First-principles data

At the r2SCAN+rVV10 level, simple cubic Po shows a net magnetization of 0.00 μB/atom.
According to DFT-PBE, rock-salt HgO has a net magnetization of 0.00 μB/atom.
According to DFT-r2SCAN, BaAcAl$_{6}$ (space group Pmm2, orthorhombic) has a net magnetization of 0.00 μB/atom.
At the r2SCAN+D4 level, 2H-MoTe$_{2}$ (space group P6$_{3}$/mmc, hexagonal) shows a net magnetization of 0.00 μB/atom.
According to r2SCAN+rVV10, PbTi2SnO6 (space group P-1) has a net magnetization of 0.00 μB/atom.
At the DFT-r2SCAN level, Na$_{3}$PO$_{4}$ (space group I-42m, tetragonal) shows a net magnetization of 0.00 μB/atom.
According to DFT-r2SCAN, KPd$_{3}$In$_{2}$ (space group P6/mmm, hexagonal) has a net magnetization of 0.00 μB/atom.
According to DFT-HSE06, Zn3BeTe4 (space group I-42m) has a net magnetization of 0.00 μB/atom.
According to DFT-r2SCAN, KNb$_{2}$Se$_{4}$ (space group Pmm2, orthorhombic) has a net magnetization of 0.09 μB/atom.
According to DFT-r2SCAN, RbNbO(SO$_{4}$)$_{2}$ (space group Pnma, orthorhombic) has a net magnetization of 0.00 μB/atom.
According to DFT-r2SCAN, Ba$_{2}$H$_{2}$Te (space group I4/mmm, tetragonal) has a net magnetization of 0.00 μB/atom.
At the DFT-r2SCAN level, TbNiZn (space group P-62m) (remark: 4f moments left out) shows a net magnetization of 0.00 μB/atom.
At the r2SCAN+rVV10 level, Tl$_{2}$CdCl$_{4}$ (space group P2$_{1}$, monoclinic) shows a net magnetization of 0.00 μB/atom.
According to r2SCAN+rVV10, NbO2Br (space group P21/m) has a net magnetization of 0.00 μB/atom.
According to DFT-r2SCAN, Tl$_{2}$Ca$_{3}$O$_{6}$ (space group C2/m, monoclinic) has a net magnetization of 0.00 μB/atom.
According to DFT-r2SCAN, Tm$_{3}$Cu$_{4}$Sn$_{4}$ (space group C2/m, monoclinic) (remark: 4f moments left out) has a net magnetization of 0.00 μB/atom.
At the r2SCAN+U level, NaBa$_{2}$MoO$_{6}$ (space group R3m, rhombohedral) (remark: the magnetic order is undecided) shows a net magnetization of 0.10 μB/atom.
According to DFT-r2SCAN, Sm$_{3}$Co$_{2}$In$_{4}$ (space group P-6, hexagonal) (remark: 4f moments left out) has a net magnetization of 0.00 μB/atom.
At the r2SCAN+rVV10 level, Pt$_{4}$H (space group Pm-3m, cubic) (remark: the magnetic order is undecided) shows a net magnetization of 0.00 μB/atom.
At the r2SCAN+rVV10 level, Ba$_{2}$MgSeO$_{6}$ (space group Fm-3m, cubic) shows a net magnetization of 0.00 μB/atom.
According to DFT-PBE, LiIrB (space group Fddd, orthorhombic) has a net magnetization of 0.00 μB/atom.
At the DFT-r2SCAN level, ScGa$_{3}$N$_{4}$ (space group Pmn2$_{1}$, orthorhombic) shows a net magnetization of 0.00 μB/atom.
According to r2SCAN+rVV10, Ca$_{2}$BiI (space group C2/c, monoclinic) has a net magnetization of 0.00 μB/atom.
According to DFT-r2SCAN, Cu$_{3}$SnS$_{4}$ (space group I-42m, tetragonal) has a net magnetization of 0.00 μB/atom.